Computed values

At the WC level, Mg2Cd3S5 [I-4m2, No. 119] shows a mean atomic volume of 24.2 Å³ per atom. According to r2SCAN+rVV10+SOC, a substitutional Nb impurity at the Ti site (NbTi) (next to 12 Ti) in Ti4Zn [I4/mmm, No. 139] (1 out of 20) (remark: doubtful: it includes the strain energy of another functional's geometry) has a substitution energy E_sub of 0.11 eV. According to PBEsol, RuRhFe2P4 [Pm, No. 6] has a bulk modulus B of 228 GPa. At the PET-MAD-S 1.6 (machine-learned potential) level, Hf3PtCu2Zn3 [P-62m, No. 189] (remark: doubtful: it relaxed to a cell whose proportions differ from the given one's by over 8%) shows a bulk modulus B of 135 GPa. According to r2SCAN, a neutral Al vacancy (site 4 of 4) in Rh2Ni5Al7 [P2/m] (28-atom cell) has an average outward displacement of the defect's nearest neighbors of -0.018 angstrom and a maximum change in position of a host atom of 0.068 angstrom. According to HSE06, a (110)-oriented Mg2NiAg surface [P4/mmm, No. 123] (film 6.5 angstroms in thickness) (remark: doubtful: it includes the strain energy of another functional's geometry) has a γ_surf of 1.05 J/m². At the PBEsol level, a neutral C interstitial in La5Pb3Se [P63/mcm] (36-atom cell) shows an electronic DOS in a window of about ±0.4 eV centered on the Fermi energy of 0.699 states/eV per atom. According to r2SCAN, a (100)-oriented ZrS2 surface [P21/m, No. 11] (film 4.8 angstroms in thickness) has a conduction band minimum below the vacuum level of 4.97 eV. According to HSE06, W2CoNi2Si4 [Imm2, No. 44] has a calculated energy gap of 0.00 eV. At the HSE06 level, NaSe [P63/mmc, No. 194] shows a unit cell dimension a of 4.685 angstrom, a lattice parameter c of 10.80 angstrom, a ρ_calc of 3.299 g/cc, a mean nearest-neighbor separation of 2.726 angstrom and a separation of the closest pair of atoms of 2.426 angstrom. Measurements on it find a = 4.685, c = 10.53 Å (Li2O2 type, X-ray diffraction) and a density of 3.35 g/cm³ (Li2O2 type). At the r2SCAN level, a substitutional Zn impurity at the Nb site (ZnNb) in α-NbPd3 (1 out of 9) shows an electronic DOS in a window of about ±0.4 eV centered on the Fermi energy of 0.471 states/eV per atom. At the r2SCAN level, the neutral F vacancy (VF) in CaAuF4 [I4/mcm, No. 140] (cell size N_atoms = 24) (remark: doubtful: the average over energy may be far from the value at the Fermi level itself, and can even change the other way) shows an electronic DOS in a window of about ±0.4 eV centered on the Fermi energy of 0.340 states/eV per atom. According to PBEsol+DMFT, CoCuSn2 [P-6m2] has a largest lasting magnetic moment of any d shell in the paramagnetic regime of 0.255 μ_B, a maximum equal-time d-shell moment of 1.388 μ_B and a mass enhancement m*/m of 1.337. At the SevenNet-0 (machine-learned potential) level, a substitutional Sc impurity at the Ir site (ScIr) in Mo3Ir [Pm-3n, No. 223] (1 out of 8) shows a substitution energy E_sub of 0.51 eV. According to r2SCAN, a substitutional Sr impurity at the Ba site (SrBa) in LiBaP [P-6m2, No. 187] (1 out of 8) has a unit cell dimension a of 4.401 angstrom, a lattice parameter c of 4.486 angstrom, a ⟨dNN⟩ (dopant site, 12-fold coordination) of 3.357 angstrom and a lattice volume change on a per-atom basis of -1.367 %. According to r2SCAN, a substitutional Mn impurity at the Al site (MnAl) in gamma-TiAl [P4/mmm, No. 123] (1 out of 16) has an electronic DOS in a window of about ±0.4 eV centered on the Fermi energy of 0.788 states/eV per atom. According to r2SCAN, a neutral Nb vacancy (next to 6 N) in Ta2Nb4CN5 [C2/m] (36-atom cell) has an average outward displacement of the defect's nearest neighbors of 0.092 angstrom and a maximum change in position of a host atom of 0.110 angstrom. At the PBEsol level, a substitutional Bi impurity at the Sc site (BiSc) (11-fold site) in Sc4TeSe [P21/m, No. 11] (1 out of 16) shows a unit cell dimension a of 6.088 angstrom, a b of 5.859 angstrom, a lattice parameter c of 7.711 angstrom, a ⟨dNN⟩ (dopant site, 11-fold coordination) of 3.188 angstrom and a lattice volume change on a per-atom basis of 3.235 %. According to HSE06, the neutral Hf vacancy (VHf) (site 1 of 2) in Hf2TiNbN4 [I-4m2, No. 119] (cell size N_atoms = 32) has an electronic DOS in a window of about ±0.4 eV centered on the Fermi energy of 0.306 states/eV per atom. According to HSE06, the (11-20) surface of TiAgIn [P63/mmc] (7.0 Å film) (remark: doubtful: it includes the strain energy of another functional's geometry) has a γ_surf of 1.22 J/m². According to PBEsol, BaSrMg10Ni4 [C2/m] has an electronic DOS in a window of about ±0.4 eV centered on the Fermi energy of 0.576 states/eV per atom and a mixing energy relative to BaMg5Ni2 and SrMg5Ni2 in the Immm structure of 0.758 meV per atom. At the r2SCAN level, a slab model of the (100) surface of CaBi2F8 (approximately 8 Å thick, indexed in the ordered unit cell, with Br on the outermost F sites) shows a work function Φ of 4.23 eV. At the PET-OMat-S (machine-learned potential) level, a (001)-oriented MgZnO2 surface [I41/amd, No. 141] (film 10.6 angstroms in thickness) shows a γ_surf of 0.69 J/m². At the PBEsol level, a neutral Ge self-interstitial (Ge_i) in Sn2Si5C6Ge [P1, No. 1] (28-atom supercell, elemental reference states) shows an energy of formation of 5.35 eV.